Simulation summary

## gas-phase reaction AlH2I → AlHI + H
a collision-limit estimate on ωB97M(2)//PBE0-D3(BJ) with Lindemann falloff results
remark: not checked against measurements
upper-limit log10 k (k in s⁻¹) at 300 °C with 100 Pa of N2 as bath gas: -19.2

## the gas-phase reaction CH3C(CH2)NC(CH3)NCCH2 → CH3C(CH2)NCCH3 + CH2CN
a collision-limit estimate on ωB97M-V//PBE0-D3(BJ) with Lindemann falloff results
remark: not checked against measurements
upper-limit log10 k (k in s⁻¹) at 300 °C with 100 Pa of N2 as bath gas: -2.3

## gas-phase reaction CH3CHO → CH3 + HCO
a collision-limit estimate on ωB97M(2)//PBE0-D3(BJ) with Lindemann falloff results
remark: not checked against measurements
upper-limit log10 k (k in s⁻¹) at 300 °C with 100 Pa of N2 as bath gas: -16.1

## gas-phase reaction SiCl2I2 → SiCl2I + I
a collision-limit estimate on r2SCAN-D4//PBE0-D3(BJ) with Lindemann falloff results
remark: not checked against measurements
upper-limit log10 k (k in s⁻¹) at 300 °C with 100 Pa of N2 as bath gas: -9.4

## the gas-phase reaction AlH(N(CH3)2)2 → AlH(N(CH3)2)(CH3N) + CH3
a collision-limit estimate on r2SCAN-D4//PBE0-D3(BJ) with Lindemann falloff results
remark: not checked against measurements
upper-limit log10 k (k in s⁻¹) at 300 °C with 100 Pa of N2 as bath gas: -9.7

## gas-phase reaction cyclo[C(CH3)CH2CH2CH2CH2CH] → cyclo[C(CH3)CH2CH2CH2CHCH] + H
a collision-limit estimate on CCSD(T)//PBE0-D3(BJ) with Lindemann falloff results
remark: not checked against measurements
upper-limit log10 k (k in s⁻¹) at 300 °C with 100 Pa of N2 as bath gas: -14.8

## the gas-phase reaction MoO2F2 → MoOF2 + O
a collision-limit estimate on CCSD(T)//PBE0-D3(BJ) with Lindemann falloff results
remark: not checked against measurements
upper-limit log10 k (k in s⁻¹) at 300 °C with 100 Pa of N2 as bath gas: -38.5

## the gas-phase reaction Al(CH3)2Cl → Al(CH3)Cl + CH3
a collision-limit estimate on ωB97M-V//PBE0-D3(BJ) with Lindemann falloff results
remark: not checked against measurements
upper-limit log10 k (k in s⁻¹) at 300 °C with 100 Pa of N2 as bath gas: -14.7

## gas-phase reaction CH3N(CH3)CH2CHCH2 → CH3N(CH3)CHCHCH2 + H
a collision-limit estimate on ωB97M-V//PBE0-D3(BJ) with Lindemann falloff results
remark: not checked against measurements
upper-limit log10 k (k in s⁻¹) at 300 °C with 100 Pa of N2 as bath gas: -12.5

## the gas-phase reaction O3 → O2 + O
a collision-limit estimate on ωB97M(2)//PBE0-D3(BJ) with Lindemann falloff results
remark: not checked against measurements
upper-limit log10 k (k in s⁻¹) at 300 °C with 100 Pa of N2 as bath gas: 1.6

## gas-phase reaction CH3CH(CH3)CHC(CH3)CH3 → CH3C(CH3)CHC(CH3)CH3 + H
a collision-limit estimate on ωB97M(2)//PBE0-D3(BJ) with Lindemann falloff results
remark: not checked against measurements
upper-limit log10 k (k in s⁻¹) at 300 °C with 100 Pa of N2 as bath gas: -15.7

## the gas-phase reaction Al(N(CH3)2)2(MeCp) → Al(cyclo[C(CH2)CHCHCHCH])(N(CH3)2) + HN(CH3)2
transition-state theory on CCSD(T)//PBE0-D3(BJ) with Lindemann falloff results
remark: the same calculation in ωB97M-V missed its lab check on main-group rates; the saddle lies below the separated products
upper-limit log10 k (k in s⁻¹) at 300 °C with 100 Pa of N2 as bath gas: -1.6